{"compound": "monoclinic hafnium dioxide", "space_group": "P21/c", "system": "Sc_Hf-V_O pair, charge +2, spin 1/2, on the O site with 3 Hf at a mean 2.08 Å, about C1 symmetry, nucleus: Sc with 6 O at 2.04 to 2.17 Å, part of the defect, 2.17 Å from the atom with the most spin", "method": "HSE06", "remark": "transition-metal guests' couplings missed their lab check", "scandium-45 isotropic hyperfine constant [MHz]": -12.5, "⁴⁵Sc dipolar hyperfine coupling constant T (A∥ = a_iso + 2T) [MHz]": 1.72}